{"formula": "gaseous ScCl3(AsH3)", "case": "name: (arsine)trichloroscandium", "xc": "CCSD(T)//ωB97X-D3(BJ)", "remark": "not checked against measurements", "vertical ionization energy [eV]": 11.18, "adiabatic ionization energy [eV]": 10.03, "vertical electron affinity [eV]": 0.23, "adiabatic electron affinity [eV]": 0.98, "anion vertical detachment energy [eV]": 1.55}
{"formula": "Y_N in free-standing monolayer h-BN", "xc": "r²SCAN+rVV10", "remark": "the same atoms are lower as another defect; a lower bound, as the guest's own compounds aren't counted; not checked against measurements", "formation energy when neutral (B-rich, with Y from hcp Y) [eV]": 7.12, "formation energy when neutral (N-rich, with Y from hcp Y) [eV]": 9.81}